Crystal, Space group, Functional, Result
Sc7C5, C2/m, r2SCAN, Bader volume averaged over Sc sites 10.6 Å³; Bader volume averaged over C sites 19.2 Å³
NaTl3Be2F8, P-3m1, r2SCAN, CBM effective mass 0.52 m_e
Ca2MgZn3Ge4, P-4m2, r2SCAN, imaginary part of the dielectric constant due to interband transitions at 0.5 eV 20; imaginary part of the dielectric constant due to interband transitions at 0.75 eV 13; imaginary part of the dielectric constant due to interband transitions at 1 eV 10; imaginary part of the dielectric constant due to interband transitions at 1.25 eV 8.4; imaginary part of the dielectric constant due to interband transitions at 1.5 eV 8.2; imaginary part of the dielectric constant due to interband transitions at 2 eV 18
EuAg, Pnma, r2SCAN, bandwidth of hyperbolic dispersion 0.00 eV; mean imaginary part of the interband dielectric function from 800 to 2500 nm 33